{"compound": "Y₄AsS₂", "space_group": "C2/m", "method": "r²SCAN", "formation energy per atom [eV per atom]": -1.7}